DFT results

hydroxylated monoclinic HfO2(001), with 7.6 bridging OH per nm², surface Hf atom (bonded to 6 O, and to O of the adsorbate; 1.0 Å below the adsorbate-free surface's top heavy atom) beside the adsorbed product of the step O-Hf(C5H5)(NMe2)2* + H2O → O-Hf(C5H5)(NMe2)(OH)* + HNMe2 (earlier: HfCp(NMe2)3 binds at O-H and loses NMe2 as HNMe2), coverage 0.95 per nm²; r2SCAN on r2SCAN+rVV10 geometries (remark: the product may have lower forms); ground-state partial charge on Hf from Bader analysis: 2.65 e; final-state Bader charge of Hf, including the core-hole charge: 2.80 e
Si0.5Ge0.5(100)-(2×1), with one Cl on each dimer atom, Hf atom (in C8H24HfN4; bonded to 4 N, and to Cl of the surface) of reacted Hf(NMe2)4 (turned into C8H24ClHfN4 (with Cl from the slab, on Si)), coverage 0.82 per nm²; r2SCAN on r2SCAN+rVV10 geometries (remark: one random arrangement of the alloy; other products may be lower); ground-state partial charge on Hf from Bader analysis: 2.32 e; final-state Bader charge of Hf, including the core-hole charge: 2.31 e; screening electrons gained by the adsorbate with the core hole (Bader count, which overstates charge transfer): 0.22
TiN(001)–monoclinic HfO₂(010)–TiN(001) sandwich structure, Hf atom (bonded to 6 O at 2.14 to 2.48 Å and 1 Hf at 3.08 Å; 2.1 Å from the defect's centre; 3.1 Å into the monoclinic HfO2(010) from the electrode's outer plane) at an O vacancy (4.4 Å into the monoclinic HfO2(010) from the electrode's outer plane) in a stack; DFT (r2SCAN) (remark: one small model of the interface; the stack has a lower, rebuilt form); Bader partial charge q of hafnium (ground state): 1.57 e; electron accumulation on the atom upon its core ionization, counted over bands within approx. 1 eV of the Fermi level: 0.28
RhSi [Pnma], Hf on Si's site; DFT (r2SCAN); Bader charge on Hf: 1.75 e; μ(Hf): 0 μB; V_rel: 10.4 Å³; shortest hafnium-rhodium distance: 2.53 Å; shortest hafnium-silicon distance: 2.81 Å